First-principles data

formula, symmetry, method, remark, result
SrSnBr4, "P2/m, no. 10", r2SCAN+rVV10, -, nearest neighbours (Sn–Br) 2.99 Å; nearest neighbours (Sr–Br) 3.04 Å
Ba2Au5Al5, "Amm2, no. 38", r2SCAN meta-GGA, -, mean Bader charge (Ba) 1.30 e; mean Bader charge (Au) -1.99 e; mean Bader charge (Al) 1.47 e
Mn2HfSe4, "P4122, no. 91", r2SCAN meta-GGA, -, volume 24.0 Å³ per atom
C13H16N2O2S, "P-1, no. 2", r2SCAN+rVV10, -, electron mass (at 7° from b) 2.7 m_e; electron mass (at 5° from the normal to the bc plane) 4.6 m_e; electron mass (at 7° from the normal to the ab plane) 11 m_e
beta-magnesium arsenide, "P-3m1, no. 164", r2SCAN meta-GGA, -, electron density of states mass 0.64 m_e; effective density of conduction states at 300 K 1.3e+19 per cm³; distance to the next conduction band 0.62 eV; hole mass 0.33 m_e; hole density of states mass 0.62 m_e; effective density of valence states at 300 K 1.2e+19 per cm³
Sc4CoPt3, "I4/mmm, no. 139", r2SCAN meta-GGA, -, mean Bader basin volume (Sc) 10.2 Å³; mean Bader basin volume (Co) 18.3 Å³; mean Bader basin volume (Pt) 26.5 Å³
CaLaPd4Al2, "P-6m2, no. 187", r2SCAN meta-GGA, -, mean Bader charge (Ca) 1.40 e; mean Bader charge (La) 1.55 e; mean Bader charge (Pd) -1.46 e; mean Bader charge (Al) 1.44 e
Cs3Au3Bi2, "R-3m, no. 166", HSE06 hybrid DFT, -, calculated band gap 1.53 eV
Mg6Ni5Cu, "Cmmm, no. 65", r2SCAN meta-GGA, -, resistivity times mean free path along worst axis 12.8 ×10⁻¹⁶ Ω m²; spin polarisation of current 52 %
BeAl2Se4, "I-4, no. 82", r2SCAN shifted to the HSE06 gap, -, onset of direct absorption at 1 per μm 3.79 eV; calculated onset above band gap 0.46 eV; onset of direct absorption at 10 per μm 4.44 eV; direct absorption at 589 nm 0.00 per μm; efficiency of an ideal solar cell 0.5 μm thick by direct absorption 0.4 %
Sc4Rh2CuIn, "R-3m, no. 166", r2SCAN meta-GGA, -, "electrons per atom (filled shells, Sc 3d) 1.8; band centre from the Fermi level (filled shells, Sc 3d) -2.13 eV; electrons per atom (filled shells, Rh 4d) 8.4; band centre from the Fermi level (filled shells, Rh 4d) -2.62 eV; electrons per atom (filled shells, Cu 3d) 9.7; band centre from the Fermi level (filled shells, Cu 3d) -3.37 eV"
AuAmBr6, C2/m, r2SCAN+rVV10, -, mean Bader charge (Au) 0.55 e; mean Bader charge (Am) 1.86 e; mean Bader charge (Br) -0.40 e
ThCr2Si2-type NdCo2Si2, -, r2SCAN meta-GGA, -, wavelength (dip in reflectance) 440 nm; reflectance (dip in reflectance) 37 %
NiPtO4, "Cmmm, no. 65", r2SCAN+U, -, resistivity times mean free path along worst axis 779 ×10⁻¹⁶ Ω m²
Cs2Lu7CCl18, "R-3, no. 148", r2SCAN+rVV10, -, field gradient Vzz (Cs) -0.64 ×10²¹ V/m²; field gradient's asymmetry (Cs) 0.00; quadrupole coupling size (Cs) 0.053 MHz; highest NQR line (Cs) 0.011 MHz; field gradient Vzz (C) -0.05 ×10²¹ V/m²; field gradient's asymmetry (C) 0.00
RaThAs2, "R-3m, no. 166", r2SCAN+rVV10, -, "electrons per atom (filled shells, Th 6d) 2.4; electrons per atom (filled shells, Th 5f) 0.5; band centre from the valence band top (filled shells, Th 5f) -0.76 eV; electrons per atom (filled shells, As 4s) 1.6; band centre from the valence band top (filled shells, As 4s) -9.15 eV; electrons per atom (filled shells, As 4p) 4.2"
FePt12Cu3, P4/mmm, r2SCAN meta-GGA, -, resistivity times mean free path along worst axis 10.9 ×10⁻¹⁶ Ω m²; spin polarisation of current 23 %
CaAg5In2, "Immm, no. 71", r2SCAN meta-GGA, -, mean Bader charge (Ca) 1.42 e; mean Bader charge (Ag) -0.33 e; mean Bader charge (In) 0.13 e
Lu2O2(CO3) (lutetium oxycarbonate), "Fmm2, no. 42", r2SCAN shifted to the HSE06 gap, -, refractive index at 589 nm (along a) 1.83; refractive index at 589 nm (along b) 1.90; refractive index at 589 nm (along c) 1.93
PbC2O4·2H2O, "Pnma, no. 62", r2SCAN+SOC, -, r2SCAN gap with the coupling 3.25 eV
Ti3Mo3Sb2, R32, r2SCAN meta-GGA, -, unscreened plasma energy of free electrons 1.54 eV; least unscreened plasma energy over polarisations 1.48 eV; lowest plasmon 20.30 eV; sunlight absorbed by an opaque piece 40 %; daylight through a 10 nm film 13 %; width of hyperbolic range 0.00 eV
Hf2ZrNi2Pd2Sb4, Pm, r2SCAN meta-GGA, -, "electrons per atom (filled shells, Pd 4d) 9.3; band centre from the Fermi level (filled shells, Pd 4d) -3.67 eV; electrons per atom (filled shells, Sb 5s) 1.5; band centre from the Fermi level (filled shells, Sb 5s) -10.45 eV; electrons per atom (filled shells, Sb 5p) 3.6; band centre from the Fermi level (filled shells, Sb 5p) -3.90 eV"
Ba2Au5Ga3, "P-4m2, no. 115", r2SCAN meta-GGA, -, nearest neighbours (Au–Ga) 2.54 Å; nearest neighbours (Ga–Ga) 2.65 Å; nearest neighbours (Au–Au) 2.84 Å; nearest neighbours (Ba–Au) 3.39 Å
MnAsO4 (manganese(III) arsenate), "Pnma, no. 62", r2SCAN+U, "Some of its fitted couplings may be false, so none of these values can be relied on", Neel temperature 18 K; mean field temperature 27 K; Curie Weiss temperature -26 K; magnon bandwidth 4.7 meV; fastest magnon speed 1.7 km/s; slowest magnon speed 0.49 km/s
AgCu2Se2, "P-3m1, no. 164", r2SCAN+rVV10, -, states at the Fermi level per eV per atom of its element (Ag 4d) 0.16; states at the Fermi level per eV per atom of its element (Cu 3d) 0.38; states at the Fermi level per eV per atom of its element (Se 4p) 0.71
V2Ru3Ir3, "Pm, no. 6", r2SCAN meta-GGA, "metallic, and in good metals electrons carry most of the heat", bulk over shear modulus 1.83; longitudinal sound speed 6.08 km/s; transverse sound speed 3.42 km/s; mean sound speed 3.80 km/s; Debye temperature 474 K; minimum lattice thermal conductivity 1.3 W/(m K)
CsFeGaF6, "Imma, no. 74", r2SCAN+U shifted to the HSE06 gap, -, onset of direct absorption at 1 per μm 6.16 eV; calculated onset above band gap 2.69 eV; onset of direct absorption at 10 per μm 6.37 eV; direct absorption at 589 nm 0.00 per μm; efficiency of an ideal solar cell 0.5 μm thick by direct absorption 0.0 %
Sc2CoNiGa10, P4/mmm, r2SCAN meta-GGA, -, field gradient Vzz (Sc) -0.66 ×10²¹ V/m²; field gradient's asymmetry (Sc) 0.00; quadrupole coupling size (Sc) 3.50 MHz; highest NQR line (Sc) 0.750 MHz; field gradient Vzz (Ni) -0.75 ×10²¹ V/m²; field gradient's asymmetry (Ni) 0.00
CoRuIr2, "I4/mmm, no. 139", r2SCAN meta-GGA, -, magnetic moment 0.57 μB per atom
BaGaAl, "P-6m2, no. 187", r2SCAN meta-GGA, -, shear modulus 28.2 GPa; Young's modulus 68.5 GPa; Poisson ratio 0.22; density 4.34 g/cm³; hydrostatic bulk modulus 39.4 GPa; universal anisotropy index 0.11
HgCoNpO6, P-31c, r2SCAN+U shifted to the HSE06 gap, -, refractive index at 589 nm (across c) 2.87; refractive index at 589 nm (along c) 2.51
FeIr3Zn2, "Cmmm, no. 65", r2SCAN meta-GGA, -, elastic constant (C11) 410 GPa; elastic constant (C12) 121 GPa; elastic constant (C13) 196 GPa; elastic constant (C22) 405 GPa; elastic constant (C23) 193 GPa; elastic constant (C33) 327 GPa